Simulation summary

## o-ZrO2 (Pca2₁, polar), (111) layer biaxially strained by +3%
HSE06 on r²SCAN+rVV10 geometries results
remark: not checked against measurements
theoretical electronic band gap: 5.5 eV

## nonpolar layered hexagonal AlN with its layers held flat and zinc substituting for 8.33% of the cations and oxygen for 8.33% of the anions, 0 GPa, Al44Zn4N44O4 quasirandom supercell, single configuration
HSE06 on r²SCAN+rVV10 geometries results
remark: this method missed its lab check
theoretical electronic band gap (counting any defect levels): 4.3 eV

## zinc blende GaN with Er on 25% of the cation sites, stress-free, one quasi-random Ga36Er12N48 cell
DFT-LDA results
remark: the same calculation in HSE06 missed its lab check; 4f levels left out
theoretical electronic band gap (counting any defect levels): 1.9 eV

## antipolar orthorhombic (Pbca) Hf0.5Zr0.5O2 where Si occupies 3.12% of the cation sites and uncompensated vacancies occupy 1.56% of the O sites, 0 GPa, Zr16Hf15SiO63 quasirandom supercell, single configuration
HSE06 on r²SCAN+rVV10 geometries results
remark: not checked against measurements
theoretical electronic band gap (counting any defect levels): 1.8 eV

## wurtzite Al0.75Sc0.25N with silicon substituted on 6.25% of cation sites and a compensating cation-vacancy concentration of 2.08% of cation sites, 0 GPa, Al32Sc12Si3N48 quasirandom supercell, single configuration
HSE06 on r²SCAN+rVV10 geometries results
remark: this method missed its lab check
theoretical electronic band gap (counting any defect levels): 4.0 eV

## monoclinic (P21/c) ZrO2 with C on 6.25% of the cation sites, stress-free, one quasi-random Zr30C2O64 cell
DFT-LDA results
remark: not checked against measurements
theoretical electronic band gap (counting any defect levels): 3.7 eV

## monoclinic P21/c ZrO2 with 6.25% cation-site Al doping and 1.56% of O sites vacant for charge compensation, film constrained in plane to the (111) net of the polar phase, biaxially strained by +2%, own lowest-energy orientation, alloy modeled by one Zr30Al2O63 SQS
HSE06 on r²SCAN+rVV10 geometries results
remark: not checked against measurements
theoretical electronic band gap (counting any defect levels): 5.3 eV

## charge-compensated Ba-doped tetragonal Hf0.75Zr0.25O2 (P42/nmc) with Ba on 3.12% of cation sites and vacancies on 1.56% of O sites, 0 GPa, Hf23Zr8BaO63 quasirandom supercell, single configuration
GGA-PBEsol results
remark: not checked against measurements; the tetragonal cell is distorted, and is tetragonal only on average
theoretical electronic band gap (counting any defect levels): 4.0 eV